Simulation summary

Calculations on copper iron diselenide [P4/nmm, no. 129] with rev-vdW-DF2 yield an a of 3.644 Å and a lattice constant c of 11.23 Å.
Calculations on Pt2GeSi [Pmn2_1, no. 31] with PBE yield an a of 3.665 Å, a b of 5.799 Å, a lattice constant c of 6.071 Å, a calculated density of 12.64 g cm⁻³, an avg. NN distance rNN of 2.482 Å and a minimum distance between any two atoms of 2.442 Å.
Calculations on CuAl7 (110) [Pmmm, no. 47] (4.6 Å film) with PBEsol (remark: doubtful) yield a density of states within about 0.2 eV of the Fermi energy of 0.451 states/eV per atom.
Calculations on VIrO4 (100) [Cmmm, no. 65] (12.6 Å film) with PET-OMAD-S (machine-learned potential) yield a specific surface energy of 1.15 J m-2.
With PET-OMat-S (machine-learned potential), we obtain for the neutral point defect Va_Sc (site 2 of 3) in Sc5N4P [R-3m, no. 166] (30-atom cell, from the pure elements) a defect formation enthalpy ΔHf of 5.74 eV.
With EAM (force field), we obtain for CoAg [P-6m2, no. 187] a single-crystal elastic constant C44 of 37.50 GPa.
Calculations on Sr2LaTaAs4 [C2/m, no. 12] with PET-MAD-S 1.6 (machine-learned potential) yield an average volume per atom of 26.3 A^3/atom.
With r²SCAN0, we obtain for the point defect Ga_Zn (site 5 of 6) in Zn3SeTe2 [P3m1, no. 156] (5.56% Ga) a computed HOMO-LUMO gap of 0.000 eV.
With PBEsol, we obtain for IrSi2 (111) [Fm-3m, no. 225] (13.1 Å film) a specific surface energy of 1.25 J m-2.
With vdW-DF-C09, we obtain for a vanadium-for-W substitution in 2H-tungsten(IV) selenide (under -0.5% of biaxial strain in the (0001) plane, 25% V) (remark: doubtful: the moment doesn't fit the electron count, so bands are partly filled on this k-mesh) a net spin magnetisation per cell of 0.767 Bohr magnetons and a highest spin moment of any atom of 0.838 Bohr magnetons.
Calculations on the neutral point defect Va_Te in wurtzite magnesium telluride (36-atom cell, Te-rich) with r2SCAN yield a defect formation enthalpy ΔHf of 4.13 eV.
Calculations on the (100) surface of Al5P2As3 [I-4m2] (5.9 Å film) with r2SCAN yield a specific surface energy of 0.99 J m-2.
Calculations on ZnSnBi2 [R3m, no. 160] with SevenNet-0 (machine-learned potential) yield an average volume per atom of 36.0 A^3/atom.
With PBE, we obtain for TiTaGe2 (010) [Amm2, no. 38] (6.1 Å film) a density of states within about 0.2 eV of the Fermi energy of 0.927 states/eV per atom.
With PBE, we obtain for the (100) surface of WVO4 [Cmmm] (10.0 Å film) a work function Φ of 4.58 eV.
Calculations on Zr3HfCr2N6 [P-62m] with PBE (remark: doubtful: it includes the strain energy of another functional's geometry) yield a ΔHf of -1.08 eV/atom.
Calculations on a slab model of the (001) surface of platinum (about 10 Å thick, with Cu for the outermost Pt) with LDA (remark: doubtful) yield a density of states within about 0.2 eV of the Fermi energy of 1.265 states/eV per atom.
With LDA, we obtain for the (001) surface of LaMnSi2 [Cmcm] (10.0 Å film) (remark: doubtful: it includes the strain energy of another functional's geometry) a specific surface energy of 1.71 J m-2.
Calculations on Zn2STe (11-20) [P3m1, no. 156] (8.1 Å film) with r²SCAN+D3(BJ) yield a CBM depth below vacuum of 3.23 eV.
With PET-OMAD-S (machine-learned potential), we obtain for the neutral point defect Va_S (site 8 of 8) in CdZn7S8 [P3m1, no. 156] (48-atom cell, from the pure elements) a defect formation enthalpy ΔHf of 3.20 eV.
With PBEsol, we obtain for the point defect F_O (site 8 of 10) in Ta3NbO10 [Pm, no. 6] (10% F) (remark: doubtful) a net spin magnetisation per cell of 0.428 Bohr magnetons and a highest spin moment of any atom of 0.333 Bohr magnetons.
With PBEsol, we obtain for the neutral point defect Va_Ru in RuCo3Si4 [R3, no. 146] (32-atom cell, from the pure elements) a defect formation enthalpy ΔHf of 1.46 eV.
With PET-OMat-S (machine-learned potential), we obtain for CaZn2Sb2 (11-20) [P-3m1, no. 164] (4.4 Å film) a specific surface energy of 0.37 J m-2.
With GFN1-xTB (tight binding), we obtain for GeSi2 [C2/m, no. 12] (under -3% of biaxial strain in the (001) plane ({311} on the underlying cubic axes)) a computed HOMO-LUMO gap of 0.000 eV.